Computed values

Calculations on FeMnCo2Pt8 in P-31m with r2SCAN+rVV10 yield a magnetic moment per atom of 1.15 μB per atom.
Calculations on MnFe8Pd3 in Pmmm, #47 with LDA yield a magnetic moment per atom of 2.13 μB per atom.
With r²SCAN, we obtain for Cd2Mn2SeTe3 in P3m1, #156 a magnetic moment per atom of 1.25 μB per atom.
Calculations on Fe3RhPt2 in P3m1, #156 (constrained to the Ru3RhPt2 lattice) with r²SCAN yield a magnetic moment per atom of 1.69 μB per atom.
With GGA-PBEsol, we obtain for MnCo3Al2 in P-3m1 (+1.5% uniaxial strain along [0001]) a magnetic moment per atom of 0.68 μB per atom.
With r²SCAN, we obtain for Ti3Cu2In3 in P-62m, #189 a magnetic moment per atom of 0.12 μB per atom.
With r²SCAN, we obtain for AgCoRhF6 in P312, #149 a magnetic moment per atom of 0.33 μB per atom.
With GGA-PBEsol, we obtain for Co3In2 in P-3m1, #164 a magnetic moment per atom of 0.69 μB per atom.